Simulation summary

When HfTaInAl [P4mm] is calculated with TM (remark: doubtful), the avg. Fermi velocity v_F is 4.147 10⁵ m/s.